DFT results

| Compound | Space group | System | Functional | Remark | Result |
|---|---|---|---|---|---|
| 3C-SiC | - | C-site Re, in the growth that favours it most, with chemical potentials relative to the elements of -0.12 eV for Re and 0 eV for C | r2SCAN with HSE06 band edges | not converged with the cell's size; an unsure finite-size correction; not checked against measurements | formation energy with Fermi level at valence band top (charge +3) 5.16 eV |
| zinc-blende GaAs | F-43m | interstitial F, in the growth that favours it most, with chemical potentials relative to the elements of -3.58 eV for F | r2SCAN with HSE06 band edges | a lower state may be missing; not checked against measurements | formation energy with Fermi level at valence band top (charge +1) 1.89 eV; formation energy with Fermi level at valence band top (charge -1) 2.08 eV; formation energy with Fermi level in mid gap 1.40 eV |
| cubic CdS | #216 | interstitial Si atom, with the pure elements as reservoirs | HSE06 | a lower state may be missing; not checked against measurements | formation energy with Fermi level at valence band top (charge 0) 3.80 eV |
| B-Nb2O5 | #15 | O-site As, on the 8f site with 2 Nb neighbours at a mean 1.94 Å, in the growth that favours it most, with chemical potentials relative to the elements of 0 eV for As and -3.19 eV for O | r2SCAN with HSE06 band edges | not checked against measurements | formation energy with Fermi level at valence band top (charge +4) -9.41 eV; formation energy with Fermi level at valence band top (charge +2) -2.88 eV |
| ordered PbZr0.5Ti0.5O3 | #160 | O-site N, on the 9b site with 1 Zr + 1 Ti + 1 Pb neighbours at a mean 2.19 Å, in the growth that favours it most, with chemical potentials relative to the elements of -1.03 eV for N and -2.49 eV for O | r2SCAN with HSE06 band edges | not checked against measurements | formation energy with Fermi level at valence band top (charge +4) -1.37 eV; formation energy with Fermi level at valence band top (charge +3) -0.08 eV; formation energy with Fermi level at valence band top (charge +2) 1.11 eV; formation energy with Fermi level at valence band top (charge +1) 2.81 eV; formation energy with Fermi level at valence band top (charge 0) 3.68 eV; formation energy with Fermi level at valence band top (charge -1) 4.72 eV |
| ZrSiO4 | I41/amd | interstitial W, with the pure elements as reservoirs | HSE06 | a lower state may be missing; a hybrid suits this metal reservoir poorly; not checked against measurements | formation energy with Fermi level at valence band top (charge 0) 8.89 eV; formation energy with Fermi level at valence band top (charge -1) 14.17 eV; formation energy with Fermi level at valence band top (charge -2) 19.51 eV; formation energy with Fermi level at valence band top (charge -4) 31.48 eV |
| alpha-SnO | #129 | Sn-site Ge, in the growth that favours it most, with chemical potentials relative to the elements of 0 eV for Ge and 0 eV for Sn | r2SCAN+rVV10 with HSE06 band edges | an unsure finite-size correction; not checked against measurements | formation energy with Fermi level at valence band top (charge 0) 0.66 eV; formation energy with Fermi level in mid gap 0.66 eV |
| normal spinel Al2MgO4 | - | O-site C, in the growth that favours it most, with chemical potentials relative to the elements of 0 eV for C and -5.36 eV for O | r2SCAN with HSE06 band edges | not checked against measurements | formation energy with Fermi level at valence band top (charge +1) 1.84 eV; formation energy with Fermi level at valence band top (charge 0) 4.93 eV; formation energy with Fermi level at valence band top (charge -1) 9.13 eV; formation energy with Fermi level at valence band top (charge -2) 14.57 eV; formation energy with Fermi level in mid gap 4.93 eV |